Zr8Ti2Sb7 (space group No. 149) was studied in r2SCAN, where its energy of formation equals -0.8 eV/atom.

Ge4Si (space group No. 88) was studied in r2SCAN+rVV10, where its energy of formation equals 0.0 eV/atom.

Li2MgSiS4 (space group Pc) was studied in r2SCAN, where its energy of formation equals -1.3 eV/atom.

Within r2SCAN, V2CAs MAX phase is found to have an energy of formation of -0.6 eV/atom.

Zr2PdH2 (space group I4/mmm) was studied in r2SCAN, where its energy of formation equals -0.6 eV/atom.

RbBaIrH6 (space group F-43m) was studied in r2SCAN, where its energy of formation equals -0.6 eV/atom.

K5(NO2)(OH)4 (space group No. 1) was studied in HSE06+D3, where its energy of formation equals -1.3 eV/atom.

Cs2CuSb (space group No. 63) was studied in HSE06, where its energy of formation equals -0.4 eV/atom.

Within r2SCAN, Ti2NiN (space group No. 63) is found to have an energy of formation of -1.1 eV/atom.

PbNb2O6 (lead metaniobate) (space group No. 162) was studied in r2SCAN, where its energy of formation equals -2.6 eV/atom.

AgCuI2 (space group No. 49) was studied in optB86b-vdW, where its energy of formation equals -0.1 eV/atom.

TiPdCu4 (space group F-43m) was studied in r2SCAN, where its energy of formation equals -0.2 eV/atom.